DFT results

According to r²SCAN, the recoil ejection of AlCl from the surface of initially bare Al(111), then modified (added Cl: 4.8 per nm²) (kick along the outward normal to the group fragment of 1 Al and 1 Cl as a whole, which has 3 Al-Cl bonds to the surface and whose Al lies 2.08 Å below the highest atom, 0.83 nm² cell at 0 K) (remark: this method missed its lab check on differences between elements' cohesive energies) has a frozen-atom removal energy (to take neutral fragment of 1 Al and 1 Cl far away with every atom frozen) of 5.77 eV. At the HSE06 on r²SCAN geometries level, the recoil ejection of AlCl(OH2) from the surface of rearranged amorphous Al2O3 with OH, then modified by adding 3.6 HCl per nm² (surface-normal impulse toward the vacuum on all of AlCl(OH2), linked to the slab by 3 Al–O bonds, its Al located 1.47 Å below the uppermost atom, 1.11 nm² cell at 0 K) (remark: not checked against measurements; a learned potential made the glass) shows an unrelaxed removal energy of neutral AlCl(OH2) (all atoms fixed) of 12.06 eV. According to r²SCAN, the recoil ejection of TiO from the surface of surface obtained by adding 8.4 O atoms per nm² to the bare (100) face of TiN (TiO with its shared ligands kicked outward normal to the surface, its Ti bonded to 5 surface N atoms and its O atoms making 1 bonds to surface Ti, Ti 1.80 Å under the uppermost atom, 0.71 nm², 0 K) (remark: not checked against measurements) has an unrelaxed removal energy of neutral TiO (all atoms fixed) of 10.22 eV. At the HSE06 on r²SCAN geometries level, the recoil ejection of O from the surface of bare amorphous HfO2 (kick along the outward normal to the O atom, which has 4 O-Hf bonds to the surface and lies 2.20 Å below the highest atom, 1.19 nm² cell at 0 K) (remark: not checked against measurements; a learned potential made the glass) shows an unrelaxed binding energy of O (cost of removal as a neutral atom, all atoms fixed) of 9.06 eV. According to HSE06 on r²SCAN geometries, the recoil ejection of F from the surface of (110) face of silicon with every top atom singly terminated by hydrogen and a subsequent HF loading of 0.8 nm⁻² (F recoil perpendicular to and away from the surface, outermost site, 1 F–Si surface bond, cell area 1.25 nm², 0 K) (remark: the same calculation in r2SCAN missed its lab check on differences between elements' cohesive energies) has an unrelaxed binding energy of F (cost of removal as a neutral atom, all atoms fixed) of 5.96 eV. At the r²SCAN level, the recoil ejection of H from the surface of (2×1)-reconstructed Si0.5Ge0.5(100) surface with every dimer atom capped by a single H (1.22 nm² slab at 0 K, H launched along the outward normal from 0.08 Å below the top atom, 1 bond to substrate Si) (remark: not checked against measurements) shows an unrelaxed binding energy of H (cost of removal as a neutral atom, all atoms fixed) of 3.51 eV. At the r²SCAN level, the recoil ejection of Cu from the surface of bare Cu(110) surface (recoil at 50° to the outward surface normal, random open azimuth, outermost Cu with 7 Cu-Cu bonds to the surface, 0.72 nm² periodic cell, 0 K) (remark: this method missed its lab check on differences between elements' cohesive energies) shows an unrelaxed binding energy of Cu (cost of removal as a neutral atom, all atoms fixed) of 4.24 eV. According to PBEsol on r²SCAN geometries, the recoil ejection of O from the surface of pristine amorphous InGaZnO4 surface (surface-normal outward recoil, O with 1 O-Zn / 2 O-Ga bonds to the surface, 0.90 Å below the topmost atom, lateral cell 1.16 nm², 0 K) (remark: not checked against measurements; a learned potential made the glass) has an unrelaxed binding energy of O (cost of removal as a neutral atom, all atoms fixed) of 7.61 eV. According to HSE06 on r²SCAN geometries, the recoil ejection of Zr from the surface of chlorine-modified monoclinic ZrO2(-111) (formerly bare, O substituted by 2 Cl, 3.0 per nm²) (surface-normal outward recoil, Zr with 4 Zr-O / 2 Zr-Cl bonds to the surface, 2.35 Å below the topmost atom, lateral cell 1.33 nm², 0 K) (remark: not checked against measurements; the free atom's calculated spin isn't the real one's) has an unrelaxed binding energy of Zr (cost of removal as a neutral atom, all atoms fixed) of 22.88 eV. According to r²SCAN, the recoil ejection of MoO4 from the surface of monolayer of MoS2, then modified (S replaced by 2 O: 11.5 per nm²) (kick along the outward normal to the group MoO4 as a whole with ligands that it shared with its neighbours, which has 2 Mo-O and 3 O-Mo bonds to the surface and whose Mo lies 1.85 Å below the highest atom, 1.40 nm² cell at 0 K) (remark: not checked against measurements) has an unrelaxed removal energy of neutral MoO4 (all atoms fixed) of 16.03 eV. According to r²SCAN+rVV10 on r²SCAN geometries, the recoil ejection of WH from the surface of clean W(110) + 1.2 H/nm² (kick along the outward normal to the group WH as a whole with ligands that it shared with its neighbours, which has 10 W-W and 2 H-W bonds to the surface and whose W lies 1.10 Å below the highest atom, 0.85 nm² cell at 0 K) (remark: the same calculation in r2SCAN missed its lab check on differences between elements' cohesive energies) has an unrelaxed removal energy of neutral WH (all atoms fixed) of 11.35 eV. At the RPBE on r²SCAN geometries level, the recoil ejection of GeCl3 from the surface of (100) germanium substrate, originally bare with buckled dimers in a p(2×2) pattern, that has taken up 9.4 × 10¹⁴ Cl atoms cm⁻² (GeCl3 recoiling as a unit along the outward normal, bound to the surface by 1 Ge–Ge bond, its Ge initially 1.39 Å below the uppermost atom, 1.28 nm² supercell at 0 K) (remark: the same calculation in r2SCAN missed its lab check on differences between elements' cohesive energies) shows an unrelaxed removal energy of neutral GeCl3 (all atoms fixed) of 1.34 eV.